First-principles data

Compound; Symmetry; Method; E − E(R3̄m ordering) [meV/atom]
CoFe; No. 227; EAM (force field); 0.014